Calculated properties

AuMg3 (#59) was studied in r2SCAN meta-GGA, where its computed energy gap equals 0.00 eV.

Within HSE06 hybrid DFT, Cs3GaPb4 (Cmc21) is found to have a computed energy gap of 1.10 eV.

Within DFT (PBE), Ni2Ca5B4N6 (#115) (spin-restricted) is found to have a computed energy gap of 0.00 eV.

Within HSE06 hybrid DFT, Th(SO4)(SeO4) (I-4m2) is found to have a computed energy gap of 5.82 eV.